DFT results

r2SCAN with HSE06 band edges run on α-Ga₂O₃(112̄0) covered by TiB (remark: this method failed its lab check) finished: n-type SBH = -0.18 eV, p-type SBH = 4.81 eV
r2SCAN+rVV10 with HSE06 band edges run on TiAl(101) on Sb2O3(100) (valentinite structure) finished: n-type SBH = 0.87 eV
r2SCAN+rVV10 with HSE06 band edges run on VTe₂/single-layer ZrS₂ junction (remark: this method failed a lab check: a barrier's change between two contacts, against spectra) finished: n-type SBH = 0.281 eV, p-type SBH = 1.705 eV
r2SCAN with HSE06 band edges run on β-Ga₂O₃(010) covered by PdCu (remark: this method failed its lab check) finished: n-type SBH = 1.55 eV, p-type SBH = 2.63 eV